At the BEEF-vdW level, a thin (112̄0)-oriented layer of Ir₂CoAl (roughly 8 Å in thickness, outermost Al sites occupied by Ag) shows a net moment of 0.38 μB per atom.
According to HSE06, oxygen replacing fluorine (site 5 of 5) in AgSeF₅ [Cc, monoclinic] (1 of 20 replaced) has a theoretical widest gap near the Fermi level of 4.011 eV and a theoretical gap between filled and empty levels of 0.000 eV.
According to r²SCAN, the neutral nitrogen vacancy (next to 1 Ta and 5 Zr) in Zr₃TaN₂ [Cmcm, orthorhombic] (simulation box of 24 atoms) has a mean outward shift of the defect site's first shell of neighbours of 0.034 Å and a largest shift of a host atom of 0.060 Å.
According to PBEsol, a (112̄0)-oriented Mn₂ZnC surface [R3m, rhombohedral] (8.4 Å thin film) has a work function of 4.20 eV.
At the PET-OMAD-S (machine-learned potential) level, V₈Au [I4/mmm, tetragonal] shows an energy of formation of -0.04 eV per atom.
At the PBEsol level, a (100)-oriented In₅P₃Sb₂ surface [C2, monoclinic] (9.7 Å thin film) shows a surface energy of 0.69 J/m².
According to MS0, a (010)-oriented Ta₂WMo₂ surface [Fmm2, orthorhombic] (9.1 Å thin film) (remark: doubtful: it includes the strain energy of another functional's geometry) has a surface energy of 2.93 J/m².
At the SevenNet-l3i5 (machine-learned potential) level, TiTa [P4/nmm] shows an energy of formation of 0.04 eV per atom.